| Compound | Symmetry | Functional | Elastic constant C11 [GPa] | Elastic constant C12 [GPa] | Elastic constant C13 [GPa] | Elastic constant C33 [GPa] | Elastic constant C44 [GPa] |
|---|---|---|---|---|---|---|---|
| CeSn | I41/amd | MACE-MPA-0 (machine-learned potential) | 86.04 | 93.92 | 8.26 | 76.25 | -37.86 |